PBEsol run on Nb-Al compound Nb3Al5 (space group Pmmm, No. 47) finished: E_form = -0.31 eV atom⁻¹
MACE-MPA-0 (machine-learned potential) run on sodium strontium tantalum oxide NaSrTa2O6 (space group Cmmm, No. 65) finished: E_form = -2.94 eV atom⁻¹
PBE run on manganese iron phosphide MnFeP8 (space group Cc, No. 9) finished: E_form = -0.37 eV atom⁻¹
revPBE+D3 run on strontium calcium oxide Sr2CaO3 (space group P-3m1, No. 164) finished: E_form = -2.95 eV atom⁻¹
SevenNet-0 (machine-learned potential) run on KCrAs2S7 (space group C2) finished: E_form = -0.38 eV atom⁻¹
vdW-DF run on Li3Zn2Bi2 (space group C2/m) finished: E_form = -0.29 eV atom⁻¹
MACE-MPA-0 (machine-learned potential) run on nickel cobalt boride NiCoB2 (space group P2_1/m, No. 11) finished: E_form = -0.30 eV atom⁻¹
LDA run on LiBa2SbO4 (space group P4/mmm, No. 123) (remark: doubtful: it includes the strain energy of another functional's geometry) finished: E_form = -2.25 eV atom⁻¹